First-principles data

Q: What does SCAN give for chalcopyrite AIS in I-42d, No. 122?
A: The enthalpy of formation is -0.55 eV per atom.

Task: estimate the PBE result for Ba2BiInSe5 in Cmc21, No. 36.
Answer: enthalpy of formation -1.24 eV per atom

Task: estimate the PET-OMat (a learned potential that was trained on PBE), at its own relaxed structure and not DFT's result for potassium metasilicate in P21/c, No. 14.
Answer: enthalpy of formation -2.33 eV per atom
When K2SiO3 (phase not stated) is measured, the formation enthalpy is -357.1 kcal/mol (single crystal, 298 K).

Q: What does B3LYP give for B1 silver(I) chloride?
A: The enthalpy of formation is -0.65 eV per atom.
In the lab, it shows a formation enthalpy of -127.1 kJ/mol (chlorargyrite, 298.15 K).

Task: estimate the OFR2 result for hexagonal chromium disilicide.
Answer: enthalpy of formation -0.29 eV per atom
In experiments on CrSi2 (P6222), the formation enthalpy is -23.1 kcal/mol, or -0.334 eV/atom (298 K).

Task: estimate the HSE06+D3 result for SrIn2O4 in Pnma.
Answer: enthalpy of formation -2.14 eV per atom

Task: estimate the PBE+D3 result for KBiSe2 in R-3m, No. 166.
Answer: enthalpy of formation -0.83 eV per atom

Q: What does revPBE+D3 give for B2 ScAl in Pm-3m, No. 221?
A: The enthalpy of formation is -0.48 eV per atom.

Task: estimate the rVV10 result for CdSiP2 in I-42d.
Answer: enthalpy of formation -0.21 eV per atom
In the lab, CdSiP2 (I-42d) shows a formation enthalpy of -0.2819 eV/atom.

Task: estimate the BEEF-vdW, with its ensemble's spread result for potassium tetrahydroborate in P42/nmc, No. 137.
Answer: enthalpy of formation -0.41 eV per atom
Measurements on KBH4 (Fm-3m) find a formation enthalpy of -227.4 kJ/mol (298 K).

Q: What does BEEF-vdW give for C40 tantalum disilicide?
A: The enthalpy of formation is -0.45 eV per atom.
Experiment gives it a formation enthalpy of -28.5 kcal/mol (hexagonal, 298 K).

Q: What does vdW-DF-cx give for KDP-type ADA?
A: The enthalpy of formation is -0.91 eV per atom.
As measured, NH6AsO4 (I-42d) has a formation enthalpy of -251.47 kcal/mol, or -0.90873 eV/atom (298 K).

Task: estimate the revPBE result for tolbachite (cupric chloride).
Answer: enthalpy of formation -0.53 eV per atom
When it is measured, the formation enthalpy is -220.1 kJ/mol (298 K).

Task: estimate the r2SCAN, corrected for spin-orbit coupling result for vacancy-ordered double perovskite Cs2SnBr6 in Fm-3m.
Answer: enthalpy of formation -1.45 eV per atom

Q: What does BEEF-vdW give for LaCu2 in P6/mmm, No. 191?
A: The enthalpy of formation is -0.26 eV per atom.

Task: estimate the vdW-DF-cx result for inyoite (CaB3O3(OH)5·4H2O) (remark: it relaxed far from the starting structure).
Answer: enthalpy of formation -1.59 eV per atom